According to r²SCAN, CoNi2 (space group Cmcm) has an absorption cross section per particle volume (C_abs/V) for a small sphere immersed in water, 400 to 700 nm of 12 μm²/μm³ and an absorption cross section per particle volume (C_abs/V) for a small sphere immersed in water, 700 to 1350 nm of 3.6 μm²/μm³. According to r²SCAN, As2C2HfTi3 (space group P3m1) has an absorption cross section per particle volume (C_abs/V) for a small sphere immersed in water, 400 to 700 nm of 12 μm²/μm³ and an absorption cross section per particle volume (C_abs/V) for a small sphere immersed in water, 700 to 1350 nm of 6.7 μm²/μm³. At the r²SCAN level, ReB2-type tungsten diboride shows an absorption cross section per particle volume (C_abs/V) for a small sphere immersed in water, 400 to 700 nm of 12 μm²/μm³ and an absorption cross section per particle volume (C_abs/V) for a small sphere immersed in water, 700 to 1350 nm of 4.4 μm²/μm³. At the r2SCAN+rVV10 level, AgGaTe2 (space group R3m) shows an absorption cross section per particle volume (C_abs/V) for a small sphere immersed in water, 400 to 700 nm of 6.4 μm²/μm³ and an absorption cross section per particle volume (C_abs/V) for a small sphere immersed in water, 700 to 1350 nm of 5.8 μm²/μm³. At the r2SCAN+rVV10 level, AlBa4Sb4 (space group P42/nmc) shows an absorption cross section per particle volume (C_abs/V) for a small sphere immersed in water, 400 to 700 nm of 11 μm²/μm³ and an absorption cross section per particle volume (C_abs/V) for a small sphere immersed in water, 700 to 1350 nm of 4.4 μm²/μm³. At the r²SCAN level, GdPdSn (space group Pnma) shows an absorption cross section per particle volume (C_abs/V) for a small sphere immersed in water, 400 to 700 nm of 18 μm²/μm³ and an absorption cross section per particle volume (C_abs/V) for a small sphere immersed in water, 700 to 1350 nm of 7.1 μm²/μm³. At the r²SCAN level, antiperovskite Co3GaN shows an absorption cross section per particle volume (C_abs/V) for a small sphere immersed in water, 400 to 700 nm of 14 μm²/μm³ and an absorption cross section per particle volume (C_abs/V) for a small sphere immersed in water, 700 to 1350 nm of 3.9 μm²/μm³. At the r²SCAN level, Ag3GaMgZn (space group P21/m) shows an absorption cross section per particle volume (C_abs/V) for a small sphere immersed in water, 400 to 700 nm of 11 μm²/μm³ and an absorption cross section per particle volume (C_abs/V) for a small sphere immersed in water, 700 to 1350 nm of 1.9 μm²/μm³.